Crystal  Space group  Case  Functional  Remark  Result
BaMgPtGe2  I-4m2  (100) surface, 6.6 Å film  r2SCAN+SOC  doubtful: it includes the strain energy of another functional's geometry  surface energy 0.9 J/m²
SbAsO3  P21/c, monoclinic  two-dimensional structure, 1 monolayer  r2SCAN+D3(BJ)  -  cleavage energy 0.4 J/m²
In2GaP2Sb  Imm2  (010) surface, 12.5 Å film  HSE06  -  ionization potential 4.9 eV
Mg2Y3Sc  P4/mmm  (101) surface, 3.5 Å film  r2SCAN  -  work function 3.1 eV